am-InGaZnO4, Ga atom (bonded to 4 O; 2.82 Å from the defect) at an O vacancy (charge +2; the missing O was bonded to 1 In and 2 Zn; nearest metals In at 2.2 Å, Zn at 2.4 Å, Zn at 2.5 Å, Ga at 2.7 Å and Ga at 2.8 Å) | r2SCAN meta-GGA (remark: not checked against measurements; a learned potential made the glass; without the cell's charged background, about 0.2 eV higher per unit of positive charge; with the core hole its sign may differ) | Ga 1s XPS binding energy shift (initial-state approximation) referenced to the mean of all Ga sites in the defect-free film 0.04 eV | Ga 1s binding energy shift without final-state effects, relative to the same atom in the absence of the defect 0.03 eV
cristobalite-like GeSe2 (space group I-42d), Zr on Ge's site, with the pure elements as reservoirs | r2SCAN+rVV10 with HSE06 band edges (remark: not checked against measurements) | formation energy for E_F in the middle of the band gap -2.32 eV | preferred defect charge q with the electron chemical potential at mid-gap 0.00 e
N on S's site beside N on S's site in the same plane in free-standing monolayer 2H-MoS2 | dielectric-dependent range-separated hybrid r2SCAN (remark: such values missed their lab check) | ε(-/2-) − E_v 2.49 eV | E_c − ε(-/2-) 0.26 eV | position of the -1/-2 defect transition level relative to E_vac -4.17 eV
wet-chemical oxidation of silicon by an aqueous NH3/H2O2 mixture as modeled at the Si-Si bond of the SiH(SiH3)2-SiH3 cluster, +3 explicit H2O, [preassociated etchant] = 1 M, stepwise oxidation | PBE0-D3(BJ)/SMD//B3LYP-D4 (remark: this method missed its lab check; the change with temperature is unreliable) | log10(k_Eyring/s⁻¹) per bond at 80 °C with 1 mol/L pre-associated etchant -0.1
transition state in the aqueous cleavage of the Si-C bond of Si(CH3)2(OH)-CH3 (a cluster model of a low-k organosilicate) by F⁻, 3 further explicit waters, etchant at 1 mol/L, direct path with no adduct; at this point: Si-F forms, Si-C breaks and H transfer | ωB97M-V/SMD//B3LYP-D4 | Si–C(leaving group) Wiberg bond index 0.23 | central Si atomic charge (IAO) 1.69 e | IAO-derived partial atomic charge on the C being displaced -0.99 e | Wiberg bond index of the forming Si–F bond 0.50
H-terminated Si(110) (one H per top Si atom) with 4.8 H per nm² replaced by F, simulation cell with a 1.25 nm² cross-section parallel to the surface | HSE06//r2SCAN+rVV10 (remark: r2SCAN+rVV10 missed its lab check on level shifts) | vacuum-level shift ΔE_vac from the unmodified surface, with the slab-interior potential as reference 0.90 eV
gas-phase reaction Hf(CH3)2Cp2 + cyclo[NHSiH2NHSiH2] → Hf(NHSiH2NHSiH2CH3)(CH3)Cp2, second reactant: a molecular model of a silazane ring of two Si; surface modeled: silicon nitride | PBE0-D3(BJ)//ωB97X-D3(BJ) (remark: not checked against measurements; a structure keeps a stray imaginary mode) | reaction enthalpy ΔH_r (298 K) -156.8 kJ mol⁻¹
epitaxial Zn strained to the in-plane lattice of Ag(100) | r2SCAN+rVV10 | epitaxial strain relative to bcc (100) at the same volume per atom (positive = tensile) -5.6 %
LuPd2Si (space group Pnma), r2SCAN structure, axes c < b < a | PBEsol + Boltzmann transport with a constant mean free path (remark: the same calculation in r2SCAN missed its lab check; so anisotropic that a polycrystal's value can lie far from the mean) | apparent carrier density 1/(e·abs(⟨R_H⟩)) at 295 K 1.27 ×10²² cm⁻³ | μ_H(295 K) per nm of mean free path 1.74 cm²/(V s)
HfZrO4 (space group P-1), substitutional B on the Hf site, ordered alloy | DD-RSH-CAM (remark: this method missed its lab check on levels) | emission FWHM at room temperature for electron capture in charge state 0 0.79 eV
clean anatase TiO2(101) surface, ordered monolayer of the phosphonic acid C18H39O3P (R-PO(OH)2 → RPO3H* + H*, R = octadecyl, H* on a surface anion), surface density 3.45 molecules per nm², 2 in each cell | BEEF-vdW on rev-vdW-DF2 geometries (remark: this kind of calculation missed its lab check; such changes were mostly too negative) | coating-induced vacuum level shift without band bending -1.24 eV
an isolated pair of neutral Be and Ir atoms, lowest electronic state found, relative to the separate atoms | scalar-relativistic Hartree-Fock (remark: not checked against measurements) | pair potential V(r) at r = 0.45 Å 673.3 eV | pair potential V(r) at r = 0.5 Å 491.2 eV | pair potential V(r) at r = 0.6 Å 276.2 eV
ZrSi2 (space group Cmcm), interstitial P | DFT (PBEsol) (remark: not checked against measurements; a host atom left its site as it relaxed) | relative formation energy of P (most stable site = 0) under extreme Zr-rich conditions, at which a native defect forms at no energy cost 4.13 eV | relative formation energy of P (most stable site = 0) under extreme Si-rich conditions, at which a native defect forms at no energy cost 2.34 eV | formation energy relative to the most stable P site, at the midpoint of the chemical potential range 3.22 eV
phosphosilicate glass (PSG) with P:Si = 1:8 (Si32P4O74 model), reaction Si-O + HF → Si-F + H-O of one molecule with one Si-O bond, at one Si–O–Si linkage of 156°, 1.63 Å breaking bond selected for a low-energy final state, target Si bonded to 4 O, leaving O to 2 Si | r2SCAN on r2SCAN+rVV10 geometries (remark: not checked against measurements; the glass is a bond-switching model) | pre-reaction complex (PRC) formation energy from the free gas molecule and the empty glass host 0.09 eV
Cl-covered Ge(001)-2×1, reaction SiH3(g) + Cl* → SiH3Cl(g) (abstraction by a radical) at a surface Ge atom, 2.56 nm² cell | r2SCAN+rVV10 (remark: not checked against measurements; an electron probably moves on adsorption; the surface has already gained unpaired spins) | E_ads before reaction (negative = bound) -0.76 eV
the gas-phase dissociative ionization e⁻ + MoF4(OH) → MoF4 + OH⁺ + 2 e⁻ | r2SCAN-D4//ωB97X-D3(BJ) (remark: not checked against measurements) | thermodynamic threshold (T = 0 K) 16.59 eV
In-Ga-Zn oxide (amorphous, 2:3:1 metal atomic ratio), O atom (bonded to 1 In and 2 Ga at 1.83 to 2.15 Å), undefected host, quenched structure no. 1 | r2SCAN with semicore states (remark: such values missed their lab check; a learned potential made the glass) | oxygen-17 quadrupolar coupling C_Q 5.39 MHz
Al surface vacancy at the fcc Al (111) surface, surface reconstruction not considered | RPBE (remark: not checked against measurements) | formation energy E_f, bulk reference 0.54 eV
the reaction cyclo[CH(O)CHCHCHCHCH]* + O* → cyclo[CCHCH(O)CHCHCH]* + OH* on Ir(111) | non-spin-polarized r2SCAN+rVV10//rev-vdW-DF2 in VASP (remark: the same calculation in rev-vdW-DF2 missed its lab check; these minima needn't be the lowest) | ΔE‡_fwd relative to the local minimum adjoining the TS on the reactant side 1.741 eV | reverse activation energy relative to the adjacent product-side local minimum 0.882 eV
unsupported 6-cation-layer ZrO2 (110) slab cleaved from the tetragonal P42/nmc phase, indices for (a, b, c) = (3.6, 3.6, 5.2) Å, 1 HF(ads) per 26 Å² on each side | r2SCAN+rVV10 (remark: not checked against measurements; it may have no barrier to the lower form; only metastable) | mean Bader charge of the cations in cation layer 1, counted inward from the surface and averaged over the two faces 2.68 e | mean Bader charge of the cations in cation layer 2, counted inward from the surface and averaged over the two faces 2.69 e | mean Bader charge of the cations in cation layer 3, counted inward from the surface and averaged over the two faces 2.68 e
interstitial O at the asymmetric 64° grain boundary (8 -9 1 12)/(3 2 -5 -18) in hcp Ru, site ranked 134 of 159 from the most stable by a learned potential, 0.8 solute atoms per nm² | RPBE (remark: not checked against measurements) | segregation energy vs. lowest-energy bulk site in Ru (E_seg < 0: bound) -0.28 eV
TiN(001)–amorphous HfO2–TiN(001) junction with O added at an areal density of 5.2 nm⁻², O atom (bonded to 3 Hf at 2.01 to 2.29 Å; 4.2 Å into the amorphous HfO2 from the electrode's outer plane) in a stack | PBEsol ΔSCF on r2SCAN geometries (remark: atoms' shifts narrowly missed their lab check; one small model of the interface; the stack has a lower, rebuilt form; the oxide's binding energies are probably too high) | XPS binding energy of O 1s with respect to the Fermi level, calibrated to a single experimental line 530.47 eV
periclase (MgO), substitutional Ni on the Mg site, neutral charge state, spin moment 2 μ_B, defect density 1×10²⁰ cm⁻³ | HSE06 (partly with r2SCAN force constants) + T-matrix and Boltzmann transport (remark: the same calculation in r2SCAN missed its lab check; leaves out scattering by the defect's spin or reorientation) | mean rate of pure mass-difference scattering of phonons by defects at 2 THz 0.22 ns⁻¹ | mean rate of pure mass-difference scattering of phonons by defects at 3 THz 1.5 ns⁻¹ | mean rate of pure mass-difference scattering of phonons by defects at 4 THz 8.1 ns⁻¹ | mean rate of pure mass-difference scattering of phonons by defects at 6 THz 150 ns⁻¹ | mean rate of pure mass-difference scattering of phonons by defects at 8 THz 40 ns⁻¹ | mean rate of pure mass-difference scattering of phonons by defects at 12 THz 18 ns⁻¹
In-Ga-Zn oxide (amorphous, 1:3:6 metal atomic ratio), O atom (bonded to 1 Ga and 3 Zn at 1.89 to 2.20 Å), undefected host, quenched structure no. 1 | r2SCAN meta-GGA (remark: such values missed their lab check; a learned potential made the glass) | oxygen-17 quadrupolar coupling C_Q 2.89 MHz | quadrupolar asymmetry 0.51